DFT-PBEsol run on cubic strontium lanthanum cobalt hydride (SrLaCoH6) (F-43m), point defect Fe_Co, 1 of 8 replaced finished: density of states N(E) averaged over approximately E_F ± 0.4 eV = 0.334 states/eV per atom, degree of spin polarisation around E_F = 7.36 %, total spin magnetic moment of the cell = 3.707 μB, maximum local spin moment = 0.596 μB
r2SCAN+SOC run on Y2PdAg (Fm-3m), Zn substituting for Ag, 1 in 8 finished: density of states N(E) averaged over approximately E_F ± 0.4 eV = 0.636 states/eV per atom